Simulation summary

According to r2SCAN, SrBaNI (space group P-6m2) has an electron effective mass m* of 0.68 m_0.
According to r2SCAN+D3(BJ)-ATM, K2CdTiO4 (space group I-4) has an electron effective mass m* of 0.70 m_0.
According to HSE06, NaBHfO4 (space group I-4, tetragonal) has an electron effective mass m* of 0.58 m_0.
At the r2SCAN level, Lu2S2Se (space group Immm) shows an electron effective mass m* of 0.39 m_0.
According to r2SCAN, the potassium gold iodide K5AuI4 (space group I4/mmm, tetragonal) has an electron effective mass m* of 0.66 m_0.
At the TASK level, YCuS2 (space group P3m1) shows an electron effective mass m* of 0.82 m_0.
At the LDA level, Zn3PI3 (space group Pm, monoclinic) shows an electron effective mass m* of 0.16 m_0.
At the r2SCAN level, the lutetium zirconium tantalum oxide LuZrTaO6 (space group P42nm, tetragonal) shows an electron effective mass m* of 1.62 m_0.
According to r2SCAN, Ra2Zn4AsP3 (space group Amm2, orthorhombic) (remark: doubtful: the gap is so narrow that the bands may be inverted) has an electron effective mass m* of 0.26 m_0.
At the mTASK level, the cesium scandium selenide CsScSe2 (space group C2/c, monoclinic) shows an electron effective mass m* of 2.30 m_0.
According to vdW-DF-cx, Li2ZnBr3Cl (space group Cm, monoclinic) has an electron effective mass m* of 0.38 m_0.
According to MS-B86bl, Zn3Se2Te (space group P3m1, trigonal) has an electron effective mass m* of 0.10 m_0.
According to r2SCAN, InAl4PSb4 (space group I-4, tetragonal) has an electron effective mass m* of 0.31 m_0.
According to PBEsol, CdZn2S2Te (space group P3m1, trigonal) (remark: doubtful: the gap is so narrow that the bands may be inverted) has an electron effective mass m* of 0.09 m_0.
At the r2SCAN level, LiRuAs2O6 (space group R3, rhombohedral) (remark: not the ground state; doubtful) shows an electron effective mass m* of 1.74 m_0.
At the PBEsol level, Ba2Ca2BiTe2Br (space group I4/mmm) (remark: doubtful) shows an electron effective mass m* of 0.33 m_0.